First-principles data

When an In atom (with a share of the trapped electrons; neighbours O at 2.05, 2.21, 2.23, 2.26 and 2.39 Å; nearest metal In at 2.83 Å; 3.67 Å from the defect) at interstitial H (charge -1; as a hydroxyl; nearest metals Ga at 2.5 Å, In at 2.7 Å, Zn at 3.0 Å, In at 3.4 Å and In at 3.5 Å) in amorphous InGaZnO4 generated with a cooling rate of 270 K/ps is calculated with HSE06 on r2SCAN geometries (remark: such values missed their lab check, which had only other elements; a learned potential made the glass; it may ionize in a larger cell; metals trap two of the electrons, and in HSE06 such forms are almost never as stable as charge +1), the ¹¹⁵In NMR quadrupolar coupling parameter C_Q is -260 MHz and the electric field gradient asymmetry parameter is 0.26.
We ran LAK on r2SCAN geometries on an In atom (bonded to 5 O at 2.02 to 2.22 Å) in a-In–Ga–Zn–O with cation ratio In:Ga:Zn = 10:1:1 (quenched structure 2, no defects) (remark: such values missed their lab check, which had only other elements; a learned potential made the glass) and found that its ¹¹⁵In NMR quadrupolar coupling parameter C_Q is -198 MHz.
When an In atom (bonded to 6 O; 3.87 Å from the defect) at interstitial H (charge -1; as a hydroxyl; nearest metals Zn at 2.4 Å, Zn at 2.4 Å, In at 2.7 Å, In at 2.7 Å and Ga at 2.7 Å) in a-In–Ga–Zn–O with cation ratio In:Ga:Zn = 5:1:3 is calculated with HSE06 on r2SCAN geometries (remark: such values missed their lab check, which had only other elements; a learned potential made the glass; it may ionize in a larger cell; metals trap two of the electrons, and in HSE06 such forms are almost never as stable as charge +1; the sign means little, as η is near 1), the ¹¹⁵In NMR quadrupolar coupling parameter C_Q is -100 MHz.
When an In atom (neighbours O at 2.06, 2.10, 2.11, 2.12 and 2.29 Å; nearest metal Ga at 3.06 Å; 2.41 Å from the defect) at an O vacancy (charge +2; the missing O was bonded to 3 In and 1 Zn; nearest metals In at 2.4 Å, In at 2.5 Å, In at 2.6 Å, Zn at 2.8 Å and In at 3.5 Å) in a-In–Ga–Zn–O with cation ratio In:Ga:Zn = 3:1:2 is calculated with r2SCAN (remark: such values missed their lab check, which had only other elements; a learned potential made the glass), the ¹¹⁵In NMR quadrupolar coupling parameter C_Q is 311 MHz and the electric field gradient asymmetry parameter is 0.55.
When an In atom (bonded to 4 O; to 5 O without the defect; 2.72 Å from the defect) at interstitial H (charge -1; as H on metal; nearest metals In at 1.9 Å, In at 1.9 Å, In at 2.7 Å, In at 2.7 Å and In at 3.4 Å) in amorphous In2O3 is calculated with HSE06 on r2SCAN geometries (remark: such values missed their lab check, which had only other elements; a learned potential made the glass; usually not the lowest form at this charge; includes a lasting rearrangement of the glass; the sign means little, as η is near 1), the ¹¹⁵In NMR quadrupolar coupling parameter C_Q is 291 MHz.